r²SCAN+U run on Mn1 Ni1 O6 Tb2 (P21/c, monoclinic) finished: elastic constant C46 = 1.0 GPa
r2SCAN meta-GGA run on Ni1 Sc1 Zr1 (Pnma, orthorhombic) finished: elastic constant C11 = 126 GPa, elastic constant C12 = 70.4 GPa, elastic constant C13 = 88.6 GPa, elastic constant C22 = 155 GPa, elastic constant C23 = 76.9 GPa, elastic constant C33 = 159 GPa
r2SCAN meta-GGA run on Y2CuSi2 (C2/m) finished: elastic constant C44 = 80.9 GPa, elastic constant C55 = 58.3 GPa, elastic constant C66 = 77.0 GPa, elastic constant C15 = -5.8 GPa, elastic constant C25 = 8.2 GPa, elastic constant C35 = 10.6 GPa
r2SCAN meta-GGA run on SrMnAl11 (C2/m) finished: elastic constant C46 = -5.9 GPa